DFT (r2SCAN) gives monoclinic SnCr₃O₇ (P2₁/m, monoclinic) a calculated lowest unoccupied minus highest occupied band energy on the Brillouin-zone sampling grid (can exceed the band gap, 0 if smaller than 0.1 eV) of 0.00 eV. DFT (r2SCAN) gives MgBi2CrO6 (R3) a calculated lowest unoccupied minus highest occupied band energy on the Brillouin-zone sampling grid (can exceed the band gap, 0 if smaller than 0.1 eV) of 0.00 eV. DFT (PBE) predicts that orthorhombic TmCoZn₂As₃ (Pnma, orthorhombic) (remark: 4f levels left out) has a calculated lowest unoccupied minus highest occupied band energy on the Brillouin-zone sampling grid (can exceed the band gap, 0 if smaller than 0.1 eV) of 0.00 eV. PBE+U predicts that monoclinic LiCu₂CoF₇ (C2/c, monoclinic) has a calculated lowest unoccupied minus highest occupied band energy on the Brillouin-zone sampling grid (can exceed the band gap, 0 if smaller than 0.1 eV) of 0.38 eV. PBE+U predicts that cubic CsMnBO₃ (P2₁3, cubic) has a calculated lowest unoccupied minus highest occupied band energy on the Brillouin-zone sampling grid (can exceed the band gap, 0 if smaller than 0.1 eV) of 2.94 eV. PBE+U gives orthorhombic CoGaO₃ (Cmcm, orthorhombic) a calculated lowest unoccupied minus highest occupied band energy on the Brillouin-zone sampling grid (can exceed the band gap, 0 if smaller than 0.1 eV) of 0.80 eV. PBE+U gives monoclinic K₂Co₃O₄ (C2/c, monoclinic) a calculated lowest unoccupied minus highest occupied band energy on the Brillouin-zone sampling grid (can exceed the band gap, 0 if smaller than 0.1 eV) of 1.48 eV. DFT (PBE) predicts that Nb4NiSi3 (I4/mcm) has a calculated lowest unoccupied minus highest occupied band energy on the Brillouin-zone sampling grid (can exceed the band gap, 0 if smaller than 0.1 eV) of 0.00 eV. DFT (r2SCAN) gives orthorhombic La₃FeSnO₈ (Cmcm, orthorhombic) a calculated lowest unoccupied minus highest occupied band energy on the Brillouin-zone sampling grid (can exceed the band gap, 0 if smaller than 0.1 eV) of 1.82 eV. DFT (r2SCAN) gives tetragonal Ca₂CoSn₂O₇ (P-42₁m, tetragonal) a calculated lowest unoccupied minus highest occupied band energy on the Brillouin-zone sampling grid (can exceed the band gap, 0 if smaller than 0.1 eV) of 0.15 eV. PBE+U predicts that monoclinic La₃SmFe₄O₁₂ (Pm, monoclinic) (remark: 4f levels left out) has a calculated lowest unoccupied minus highest occupied band energy on the Brillouin-zone sampling grid (can exceed the band gap, 0 if smaller than 0.1 eV) of 2.82 eV. PBE+U predicts that orthorhombic CaEuHg (Pnma, orthorhombic) has a calculated lowest unoccupied minus highest occupied band energy on the Brillouin-zone sampling grid (can exceed the band gap, 0 if smaller than 0.1 eV) of 0.00 eV.